| Formula | Symmetry | Case | Method | Remark | Result |
|---|---|---|---|---|---|
| (110)-oriented Mg₂Zn₃Ga₄ surface | Fmmm | 8.8 Å film | r²SCAN | - | mean distance to the nearest neighbour 2.669 Å; shortest distance between two atoms 2.439 Å |
| LaY5Sb6 | C2/m | (010) surface, 13.1 Å film | r²SCAN | - | mean distance to the nearest neighbour 3.060 Å; distance between the film's outermost nuclei 11.42 Å; shortest distance between two atoms 2.984 Å |
| (110)-oriented Cd₂HgTe₃ surface | Cmc2₁ | 13.8 Å film | HSE06 | - | mean distance to the nearest neighbour 2.796 Å; distance between the film's outermost nuclei 11.95 Å; shortest distance between two atoms 2.747 Å |
| (100)-oriented PdAuAg₄ surface | C2/m | 8.5 Å film | r²SCAN | - | mean distance to the nearest neighbour 2.795 Å; distance between the film's outermost nuclei 6.986 Å; shortest distance between two atoms 2.778 Å |
| (001)-oriented Ti₃VC₃ surface | Cmcm | 8.6 Å film | r²SCAN | - | mean distance to the nearest neighbour 2.020 Å; distance between the film's outermost nuclei 6.746 Å; shortest distance between two atoms 1.934 Å |
| (010)-oriented MnPt₆Zn₅ surface | Cmmm | 12.0 Å film | GGA-PBEsol | not the ground state | mean distance to the nearest neighbour 2.620 Å; distance between the film's outermost nuclei 10.26 Å; shortest distance between two atoms 2.570 Å |
| Rh3Ni | I4/mmm | (100) surface, 5.6 Å film | GGA-PBEsol | - | mean distance to the nearest neighbour 2.560 Å; distance between the film's outermost nuclei 3.604 Å; shortest distance between two atoms 2.529 Å |
| Hf3Mn2Fe | P4/mmm | (110) surface, 8.8 Å film | GGA-PBEsol | - | mean distance to the nearest neighbour 2.616 Å; distance between the film's outermost nuclei 6.716 Å; shortest distance between two atoms 2.546 Å |
| (100)-oriented Fe₃Ni₂ surface | Pmna | 8.0 Å film | r²SCAN | - | mean distance to the nearest neighbour 2.381 Å; distance between the film's outermost nuclei 6.217 Å; shortest distance between two atoms 2.313 Å |
| (110)-oriented ZrTi₂C₃ surface | I4/mmm | 6.7 Å film | r²SCAN | - | mean distance to the nearest neighbour 2.145 Å; distance between the film's outermost nuclei 4.589 Å; shortest distance between two atoms 2.075 Å |
| (112̄0)-oriented Ge₅Si₄C surface | R3m | 7.6 Å film | r²SCAN | - | mean distance to the nearest neighbour 2.243 Å; distance between the film's outermost nuclei 6.785 Å; shortest distance between two atoms 1.850 Å |
| (101)-oriented CaTaIr surface | P4/nmm | 7.5 Å film | r²SCAN | - | mean distance to the nearest neighbour 2.704 Å; distance between the film's outermost nuclei 6.490 Å; shortest distance between two atoms 2.412 Å |